| formula | symmetry | case | theory | remark | result |
|---|---|---|---|---|---|
| hydroxyl-terminated MgO(111) (bridging OH, 13.1 nm⁻²) | - | band of the antisymmetric Mg-O stretch of O bonded to Hf and three Mg (one mode per cell) at the reacting site after the step O-H* + Hf(NMe2)4 → O-Hf(NMe2)3* + HNMe2, 0.9 nm² surface cell | r²SCAN+rVV10 | the product may have lower forms | mean length of the stretching bonds 2.022 Å; Cartesian force constant between the bond's two atoms (along the bond) 3.7 eV/Å² |
| the reaction H2* → 2 H* on Al-terminated Al3Ti(110) precovered with 8.6 I per nm² | - | 1.4 nm² cell | RPBE//rev-vdW-DF2 | not checked against measurements; the surface itself rearranges; the layer rearranges into a lower form than its reference; an adsorbed state may be short-lived; the layer has a lower arrangement that the search missed; the search may have missed a lower arrangement of the layer; may include a further rebuilding of the surface | reaction energy (each species adsorbed separately) -0.23 eV |
| amorphous In-Ga-Zn oxide (In:Ga:Zn = 1:3:2) | - | O atom (neighbours Zn at 1.89 Å (which has 3 O), Zn at 1.96 Å (4 O), Zn at 2.00 Å (4 O), Zn at 2.10 Å (4 O); 2.46 Å from the defect) at an O vacancy (charge +2; the missing O was bonded to 1 In, 1 Ga and 2 Zn; nearest metals Ga at 1.9 Å, Zn at 2.3 Å, Zn at 2.3 Å, In at 2.8 Å and Zn at 3.4 Å) | LAK with a full core hole on r²SCAN geometries | such values missed their lab check; a learned potential made the glass | shift of the onset of the O K-edge absorption (relative to the same atom without the defect) -0.11 eV; shift of the centroid of the O K-edge absorption (relative to the same atom without the defect) -0.43 eV |
| gaseous Pt(vtms)(CO)2 | - | name: dicarbonyl(vinyltrimethylsilane)platinum | binary-encounter-Bethe (BEB) theory on Hartree-Fock orbitals with an ωB97M-V threshold | not checked against measurements | peak total electron-impact ionization cross section 27.0 Å²; electron energy at the peak of the ionization cross section 78 eV |
| hexagonal lanthanum oxide | - | vacancy-Hf pair (VLa–HfLa), charge +1, spin 1/2, about C1 symmetry, nucleus: La with 7 O at 2.28 to 2.80 Å, 4.0 Å from the atom with the most spin | r²SCAN on HSE06 geometries | a lower, rearranged state exists | net spin on the atom (in its Voronoi cell) -0.001 electrons |
| amorphous Ga-Zn-O with Ga:Zn = 5:1 | - | O atom (bonded to 3 Ga; 3.03 Å from the defect) at an O vacancy (charge 0; the missing O was bonded to 3 Ga; nearest metals Ga at 1.5 Å, Ga at 1.8 Å, Ga at 2.4 Å, Zn at 3.2 Å and Ga at 3.5 Å) | r2SCAN | not checked against measurements; a learned potential made the glass; with the core hole its sign may differ | initial-state O 1s binding-energy shift (relative to its element's mean in the defect-free film) 0.19 eV; initial-state O 1s binding-energy shift (relative to the same atom without the defect) -0.21 eV |
| antimony on the silicon site near the SiO2/Si3N4 interface | - | layer: amorphous SiO2, distance from interface 2: 1.3 Å, bonded atoms: 1 N + 3 O | HSE06 | one site in one model | net spin moment (charge state +1) 0.00 μB; length of the Sb atom's shortest bond, to O (charge state +1) 1.865 Å; intrinsic atomic orbital (IAO) charge of the Sb atom (charge state +1) 2.28 e |
| gas-phase dissociative electron attachment e⁻ + GaMe2(iPr-amd) → GaMe2⁻ + iPr-amd | - | iPr-amd: N,N'-diisopropylacetamidinato | PBE0-D3(BJ)//ωB97X-D3(BJ) | not checked against measurements | thermochemical threshold energy at 0 K 3.28 eV |
| OsAl | Pm-3m | interstitial He atom (He_i), lowest-energy site, He coordinated by 2 Os and 4 Al | r2SCAN | - | Bader charge of He -0.16 e; Bader volume of He 4.0 Å³ |
| transition state in the aqueous cleavage of the Ge-Ge bond of GeH3-GeH3 (a cluster model of germanium) by HF2⁻ with NH4⁺ | - | 3 further explicit waters, etchant at 1 mol/L, its parts already together, direct path with no adduct; at this point: Ge-F forms, Ge-Ge breaks and H transfer | ωB97M-V/SMD//B3LYP-D4 | - | Ge-Ge Wiberg bond order (bond to the leaving group) 0.07; intrinsic atomic orbital charge on the central Ge 0.84 e; intrinsic atomic orbital charge on the leaving Ge -0.16 e; Ge-F Wiberg bond order (forming bond) 0.54 |
| perovskite cell of 8 BaTiO3 units with co-substitution of 1 Ba by Ca and 1 Ti by Hf | - | 1 SQS cell, unstressed, sp. gr. R3m, apc ≤ bpc ≤ cpc | LDA | not checked against measurements; the cell is polar, so this may be a frozen ferroelectric's response; includes local shifts around the defects | ionic polarization from formal charges 21.0 μC/cm² |
| amorphous InGaZnO_x (In/Ga/Zn molar ratio 1/4/1) | - | O atom (neighbours Ga at 1.81 Å (which has 4 O), Zn at 1.88 Å (4 O), Zn at 2.05 Å (4 O); 2.63 Å from the defect) at an O vacancy (charge +2; the missing O was bonded to 2 In and 1 Ga; nearest metals In at 2.3 Å, Ga at 2.7 Å, In at 2.8 Å, Ga at 3.1 Å and Ga at 3.3 Å), 1 eV smearing, energy calibration from the experimental ZnO peak position | r²SCAN with half a core hole | not checked against measurements; a learned potential made the glass | peak cross-section of the O K-edge absorption (1st of 3 peaks) 1.25 Mb; peak cross-section of the O K-edge absorption (2nd of 3 peaks) 1.02 Mb; peak cross-section of the O K-edge absorption (3rd of 3 peaks) 0.54 Mb |
| O-transfer step from adsorbed CHCCHCHO to the Rh(100) surface, CHCCHCHO* → CHCHCCH* + O* | - | - | r²SCAN+rVV10//rev-vdW-DF2 | not checked against measurements | reaction energy (each species adsorbed separately) -0.13 eV |
| gaseous BH3(NHMe2) | - | name: (dimethylamine)trihydridoboron | binary-encounter-Bethe (BEB) theory on Hartree-Fock orbitals with an ωB97M-V threshold | this method missed its lab check | peak total electron-impact ionization cross section 11.2 Å² |
| MgZnO2 | Pmc2_1 | Na atom occupying a Zn lattice site (NaZn), ordered compound, μi set to the pure elements | HSE06 | not checked against measurements | formation energy with Fermi level in mid gap 1.77 eV; most stable charge with Fermi level in mid gap -1 e; formation energy with Fermi level at valence band top (charge +1) 3.01 eV; formation energy with Fermi level at valence band top (charge 0) 3.10 eV; formation energy with Fermi level at valence band top (charge -1) 3.71 eV |
| surface-hydroxylated anatase TiO2(001) (4.7 OH_t/nm²) | - | O atom (in C4H11O3Ti; bonded to C and Ti, and to Ti of the surface) of the adsorbed product of the step O-Ti(OEt)3* + H2O → O-Ti(OH)(OEt)2* + EtOH (earlier: Ti(OEt)4 monomer binds at O-H and loses OEt as EtOH), surface coverage 0.78 nm⁻² | HSE06 ΔSCF on r²SCAN+rVV10 geometries | its lab check passed, but had no case like this; the real surface's full reconstruction is left out; the product may have lower forms | core-level O 1s binding energy (from the vacuum level of the adsorbate-free surface, calibrated to one measured line) 537.07 eV; core-level O 1s binding-energy shift (relative to the substrate's own line) 1.32 eV |
| cyclo[CH(SiH3)CHCHCHCH]/tetragonal MoSi2(110), Mo/Si termination | - | - | optB88-vdW//rev-vdW-DF2 | the same calculation in rev-vdW-DF2 missed its lab check on binding energies; some starts fell apart, so it may be short-lived | harmonic free energy of adsorption at 10 Pa (200 °C) -0.77 eV; harmonic free energy of adsorption at 10 Pa (300 °C) -0.45 eV; harmonic free energy of adsorption at 10 Pa (400 °C) -0.14 eV |
| aqueous [RuO2(C6H6O7)(H2O)] | - | trigonal bipyramidal, triplet, ligand bound by 1 alcohol O and 1 carboxyl O, protonated at carboxyl O ×2; ligand, in any protonation state: citrate | ωB97M-V/SMD//B3LYP-D4 with 12 explicit outer waters | - | total intrinsic atomic orbital charge on the outer waters 0.25 e |
| bare GaN(10-10) surface | - | In atom (bonded to 3 C, and to N of the surface) of intact adsorbed InMe3, surface coverage 1.01 nm⁻² | r²SCAN+rVV10 | at best metastable, as a reacted form is lower | shortest bond length In-C 2.17 Å; longest bond length In-C 2.24 Å; bond length In-N (to the surface) 2.32 Å; height above the adsorbate-free surface's top heavy atom 2.1 Å |
| the second transition state in the aqueous cleavage of the Si-Si bond of Si(OH)3-SiH2SiH3 (a cluster model of silicon) by OH⁻ | - | 3 further explicit waters, etchant at 1 mol/L, associative path; at this point: Si-Si breaks | ωB97M-V/SMD//B3LYP-D4 | - | Si-Si Wiberg bond order (bond to the leaving group) 0.43; intrinsic atomic orbital charge on the central Si 1.76 e; intrinsic atomic orbital charge on the leaving Si -0.25 e |
| a shorted capacitor of polar (Pca21) Hf0.5Zr0.5O2 (001) between N-ended MoN(0001) electrodes | - | 8 cation planes thick, ordered alloy, NiAs-type MoN strained to fit the film, abrupt single-domain model, polarization counted from cubic fluorite | PBEsol in Quantum ESPRESSO on r²SCAN+rVV10 geometries | not checked against measurements; the electrode is strained by up to 8.1%; an electrode reconstructed | out-of-plane electric field in the film (negative if it opposes the polarization) 3.8 MV/cm |
| zinc blende ZnS | - | vacancy-Al pair (VS–AlZn), charge -1, atom: S with 1 Al at 2.32 Å and 3 Zn at 2.33 to 2.38 Å, 2.3 Å from the defect | r²SCAN ΔSCF | such values missed their lab check, which had only other elements | core-level S 2p binding-energy shift (relative to the perfect crystal) -0.23 eV; initial-state part of the S 2p shift (relative to the perfect crystal) -0.20 eV; final-state (screening) part of the S 2p shift (relative to the perfect crystal) -0.03 eV |
| purple plague (AuAl2) | Fm-3m | Cr atom occupying an Au lattice site (CrAu) | PBEsol on r²SCAN geometries | not checked against measurements | solution energy (against bulk Cr and bulk Au) 3.29 eV |
| β-Si3N4(0001) surface with 6.0 NH2 and 6.0 NH groups per nm² | - | C atom (in a molecule with no bond to the surface; bonded to 2 H and 2 C) of intact adsorbed (3-aminopropyl)triethoxysilane, surface coverage 0.67 nm⁻² | HSE06 ΔSCF on r²SCAN+rVV10 geometries | its lab check passed, but had no case like this | core-level C 1s binding energy (from the vacuum level of the adsorbate-free surface, calibrated to one measured line) 289.38 eV |